Computed values

Within r2SCAN+rVV10, the reaction Nb-O + H2S → Nb-SH + H-O of one molecule with one Nb-O bond in glassy Nb2O5 (lowest located in a site search for this bond type) (remark: this method missed its lab check on reaction energies; a learned potential made the glass; the search is unsure in glasses with a metal; the attacked bond doesn't fully break) is found to have a ΔrE relative to the infinitely separated molecule and glass, negative if exoergic of -0.70 eV. Within DFT (PBEsol), Ru-for-Ni substitution at the (011) twin interface in MnP-type NiSi (one segregated atom for every 0.66 nm² of boundary) (remark: not checked against measurements) is found to have a ΔE_seg for the lowest-energy segregation site, bulk NiSi substitutional reference (negative = attractive) of -0.08 eV. Within r2SCAN on HSE06 geometries, a complex of Hf-site Si and Cu in an interstitial position in monoclinic HfO2 (charge 0, spin 1/2, about C1 symmetry, nucleus: O with 3 Hf at 2.04 to 2.21 Å and 1 Cu at 2.22 Å, 2.22 Å from the atom with the most spin) (remark: in a test radical the isotropic part was over 25% off the all-electron value) is found to have an isotropic ¹⁷O HFCC of -30.7 MHz and an electron–nuclear dipolar coupling constant T for ¹⁷O (A∥ = A_iso + 2T) of -4.50 MHz. Within DD-PBE0 on HSE06 geometries, Zr-site Ca in m-O2Zr (charge -1, spin 1/2, about C1 symmetry, nucleus: O with 3 Zr at 2.04 to 2.18 Å, 2.75 Å from the atom with the most spin) (remark: this charge is never the stable one) is found to have an isotropic ¹⁷O HFCC of -8.84 MHz, an electron–nuclear dipolar coupling constant T for ¹⁷O (A∥ = A_iso + 2T) of -9.98 MHz, an oxygen-17 quadrupole coupling constant (QCC) of -1.25 MHz and a net spin within the atom's Voronoi cell of 0.058 electrons.